First-principles data

fragmentation of surface-bound Ni(CH2CHCH2)2 into Ni(CH2CHCH2) and CH2CHCH2 adsorbates on Si-terminated NiSi2(111) after preadsorption of 15.6 × 10¹⁴ Ni atoms/cm², supercell area of 1.15 nm² / harmonic transition-state theory on rev-vdW-DF2 (remark: this method missed its lab check on clean surfaces' barriers; an earlier saddle may be higher) / 300 °C reverse rate constant per site at unit coverages, log10(k/s⁻¹): 11.1 / log₁₀ of the surface reaction probability per collision from the gas phase at 300 °C: 0.0